DFT results

[r²SCAN molecular dynamics] initially clean Mo(110) surface with H at a coverage of 4.8 × 10¹⁴ cm⁻², recoil ejection of Mo from the surface, kick along the outward normal to the Mo atom, which has 10 Mo-Mo and 2 Mo-H bonds to the surface and lies 1.10 Å below the highest atom, 0.84 nm² cell at 0 K, one trajectory after a recoil of 8.122 eV: normal component of the Mo kinetic energy after 13.99 fs = 7.05 eV, normal component of the Mo kinetic energy after 27.19 fs = 5.88 eV, normal component of the Mo kinetic energy after 42.59 fs = 4.67 eV, normal component of the Mo kinetic energy after 60.19 fs = 3.42 eV, normal component of the Mo kinetic energy after 79.99 fs = 2.36 eV, normal component of the Mo kinetic energy after 106.39 fs = 1.46 eV